First-principles data

HSE06 run on orthorhombic Zn₅CdSnO₈ [Immm, #71] finished: photon energy at which the absorption coefficient reaches 10 μm⁻¹ = 4.393 eV, reflectance R at λ = 589 nm = 10.80 %, index of refraction n for 589 nm light = 1.979, k at 589 nm = 0.000, index of refraction n for 193 nm light = 2.236, k at 193 nm = 0.499